{"compound": "gaseous SiF3(NHMe)", "system": "name: trifluoro(methylamino)silane", "method": "ωB97M-V without VV10//ωB97X-D3(BJ)", "remark": "not checked against measurements", "static electronic polarizability (αxx + αyy + αzz)/3 [Å³]": 6.43}
{"compound": "CH3CH2C(O)CCHCHC* dissociation into CH3CH2CO* and CCHCHC* on Co(0001)", "method": "RPBE//rev-vdW-DF2", "intrinsic activation energy of the surface step, from the adsorbed reactant [eV]": 0.47}
{"compound": "CHCC* → CH* + C2* on Si-terminated TaSi2(10-12)", "method": "harmonic transition-state theory on rev-vdW-DF2", "remark": "this method missed its lab check on barriers", "log10 of the reverse rate constant in s⁻¹ at 300 °C, per site at unit coverages": 4.0}
{"compound": "the fourth intermediate in the aqueous cleavage of the Si-O bond of Si(NH2)2(OH)-OSiH3 (a cluster model of silicon oxynitride) by acid hydrolysis with H3O⁺", "system": "3 further explicit waters, etchant at 1 mol/L, associative path; at this point: adduct", "method": "ωB97M-V/SMD//B3LYP-D4", "Wiberg bond order between the central Si and the leaving O": 0.60, "IAO charge on the central Si atom [e]": 1.80, "IAO-derived partial atomic charge on the O being displaced [e]": -1.03}
{"compound": "a free-standing (110) film of 6 cation layers cut from tetragonal (P42/nmc) Hf0.5Zr0.5O2", "system": "indexed on a 3.6 × 3.6 × 5.2 Å cell, Hf and Zr in alternate planes, with 2 × (O replaced by NH) on each face per 26 Å² cell", "method": "LDA on r2SCAN+rVV10 geometries", "remark": "not checked against measurements", "polymorph energy of the bulk from which the slab was cut, measured from the monoclinic (P21/c) bulk [meV per cation]": 84.7}
{"compound": "amorphous In-Ga-Zn oxide (In:Ga:Zn = 1:3:6)", "system": "Zn atom (bonded to 4 O; 3.08 Å from the defect) at interstitial H (charge +1; as a hydroxyl; nearest metals Zn at 2.5 Å, Zn at 2.5 Å, In at 2.7 Å, Ga at 2.9 Å and Zn at 3.0 Å)", "method": "LAK on r2SCAN geometries", "remark": "such values missed their lab check; a learned potential made the glass; the structure isn't a minimum in HSE06", "QCC C_Q for Zn-67 [MHz]": 34.7}
{"compound": "reaction of HF with Ge(OH)3–OGe(OH)3 (model compound for GeO2) that cleaves the Ge–O linkage in aqueous solution", "system": "associative pathway, 3 additional explicit waters, etchant concentration 1 mol/L", "method": "ωB97M-V/SMD//B3LYP-D4", "remark": "this method missed its lab check", "Gibbs free energy of the reactant complex relative to the separated reactants at 25 °C [kJ/mol]": 11.0, "free energy of the Ge–F bond-forming transition state TS1 relative to the isolated reactants at 25 °C [kJ/mol]": 32.7, "relative Gibbs energy of intermediate 1 (adduct, 25 °C, separated reactants = 0) [kJ/mol]": 19.6, "ΔG(separated reactants → adduct Int2) at 25 °C [kJ/mol]": 8.2, "ΔG(separated reactants → Ge-O cleavage TS3) at 25 °C [kJ/mol]": 19.4, "free energy of the product complex with respect to the isolated reactants at 25 °C [kJ/mol]": 3.9}
{"compound": "Al_6 cluster on hydroxylated α-Al2O3(0001) with 15.3 bridging OH groups per nm²", "system": "lowest-lying isomer found, unreacted with the support", "method": "rev-vdW-DF2", "remark": "the same calculation in r2SCAN+rVV10 missed its lab check; rests on an intact structure that is metastable against reacting with the surface", "cluster binding energy per atom vs. separated adatoms on the surface (positive = bound) [eV]": 1.14, "formation energy per atom relative to the bulk metal [eV]": 0.97, "cluster binding energy per atom with respect to atoms in vacuum (> 0 if bound) [eV]": 2.37, "fragmentation energy into adsorbed clusters of 4 and 2 atoms [eV]": 3.03, "fragmentation energy into adsorbed clusters of 3 and 3 atoms [eV]": 2.41}
{"compound": "cubic Mo", "space_group": "Im-3m", "system": "vacancy-mediated jump of one Hf solute atom into an adjacent vacant Mo site, hop length 2.73 Å, hop vector (0.5, 0.5, 0.5) in units of the lattice vectors a, b, c", "method": "PBEsol", "remark": "not checked against measurements", "migration barrier [eV]": 0.96}
{"compound": "hydrogenated amorphous SiCN with 39 atomic percent hydrogen (simulated as Si36N22C28H54)", "system": "reaction Si-H + H2O → Si-OH + H2 of one molecule with one Si-H bond, scissile bond 1.49 Å, one site picked for a low-lying TS, Si reaction center bound to 1 H, 2 N and 1 C, departing H bound to 1 Si", "method": "rev-vdW-DF2 on r2SCAN+rVV10 geometries", "remark": "not checked against measurements; the glass is a bond-switching model", "pre-reaction complex (PRC) formation energy from the free gas molecule and the empty glass host [eV]": -0.40}
{"compound": "monoclinic (P21/c) Hf0.5Zr0.5O2 with Y on 6.25% of the cation sites and compensating vacancies on 1.56% of the O sites", "system": "clamped to the polar phase's (001) plane at +3% biaxial strain, in its own lowest orientation, one quasi-random Hf15Zr15Y2O63 cell", "method": "HSE06 on r2SCAN+rVV10 geometries", "remark": "not checked against measurements", "calculated band gap (counting any defect levels) [eV]": 5.3}
{"compound": "cubic V", "space_group": "Im-3m", "system": "coherent twin boundary with (112) as the twin plane, offset in-plane from the ideal structure, fixed normal stress giving 3% elongation along the normal, incl. work against it", "method": "r2SCAN", "remark": "rough", "dilatation normal to the fault plane [Å]": 0.02}
{"compound": "cubic RuAl", "space_group": "Pm-3m", "system": "freestanding 0.21 nm (110) film, 1-atomic-layer slab", "method": "r2SCAN", "remark": "magnetic here, unlike the bulk, perhaps spuriously", "density of states at the Fermi level [states/(eV atom)]": 0.616}
{"compound": "orthorhombic BaAl2Si2", "space_group": "Pnma", "system": "r2SCAN-relaxed structure, b < a < c", "method": "r2SCAN + SOC + Boltzmann transport with a constant relaxation time", "remark": "the same calculation in r2SCAN missed its lab check on Hall coefficients for a constant mean free path; its Fermi surface is small, so slight doping could change this greatly; the mean Hall coefficient's sign depends on the scattering that is assumed; so anisotropic that a polycrystal's value can lie far from the mean", "ordinary low-field Hall coefficient RH for B ∥ a at 295 K (negative for electrons) [×10⁻¹⁰ m³/C]": -8.79, "295 K ordinary Hall coeff. (low field, B along b, − for electrons, + for holes) [×10⁻¹⁰ m³/C]": -12.2, "low-field ordinary Hall coefficient RH at 295 K for B ∥ c [×10⁻¹⁰ m³/C]": -72.1, "295 K ordinary Hall coeff. (low field, avg. over directions, − for electrons, + for holes) [×10⁻¹⁰ m³/C]": -31.0}
{"compound": "a-SiO2 surface, OH coverage 4.1 nm⁻²", "system": "reaction O-H* + O-Si(SiCl3)Cl2* → (O)2Si(SiCl3)Cl* + HCl (later ligand exchange; following O-H* + Si2Cl6 → O-Si(SiCl3)Cl2* + HCl; the grafted Si is bonded to one O of the surface; SiCl3 = trichlorosilyl), 1.45 nm² surface cell", "method": "rev-vdW-DF2//r2SCAN+rVV10", "remark": "not checked against measurements; may be largely strain; one patch of a glass that a learned potential made", "reaction energy to the separated products [eV]": 0.94, "surface reaction energy excluding product desorption [eV]": 0.67, "desorption energy of the gas-phase product [eV]": 0.27}
{"compound": "c-BN", "system": "interstitial arsenic (As_i)", "method": "G₀W₀@r2SCAN + r2SCAN relaxation energies", "remark": "a lower state may be missing; not converged with the cell's size; the host's gap may be too narrow; the guest may have taken a host atom's site; a doubtful quasiparticle; not checked against measurements", "(0/-) CTL above the VBM [eV]": 3.56}